Within r2SCAN meta-GGA, Sr$_{2}$IrPt$_{3}$Al$_{4}$ [#115] is found to have a density of states within about 0.4 eV of the Fermi level of 0.427 states/eV per atom.

Within r2SCAN+D3(BJ)-ATM, a neutral V interstitial in V2Te3 [R-3c] (30-atom cell) is found to have a density of states within about 0.4 eV of the Fermi level of 0.671 states/eV per atom, a spin polarisation near the Fermi level of 4.72 %, a net spin moment of the cell of 2.159 μB and a largest spin moment on one atom of 2.401 μB.

An arsenic-on-germanium substitution (AsGe) (site 2 of 2) in Mo$_{12}$PtGe$_{3}$ [#47] (site fraction 1/6) was studied in r2SCAN meta-GGA, where its density of states within about 0.4 eV of the Fermi level equals 0.505 states/eV per atom.

Within r2SCAN+SOC, a neutral In vacancy (next to 6 In, 4 Ti and 2 Zr) in ZrTi2In5 [I4/mmm] (32-atom cell) is found to have a density of states within about 0.4 eV of the Fermi level of 0.606 states/eV per atom.